Calculated properties

crystal; space group; functional; result
SrVSiO5; C2/c; r2SCAN+U; "C11 243 GPa; C12 74.6 GPa; C13 72.4 GPa; C22 328 GPa; C23 89.9 GPa; C33 275 GPa"
C6Cl2N2S2Se2; P2_1/c, no. 14; r2SCAN+rVV10; C46 0.9 GPa
GeMgN2; Cm, no. 8; DFT-r2SCAN; C46 35.5 GPa
Mg6SrZn3; P2_1/m, no. 11; DFT-r2SCAN; "C11 70.0 GPa; C12 27.4 GPa; C13 23.6 GPa; C22 86.0 GPa; C23 24.0 GPa; C33 68.1 GPa"